Computed values

crystal  space group  method  E_f [eV/atom]
CsMnBiCl6  P312  PBEsol  -1.32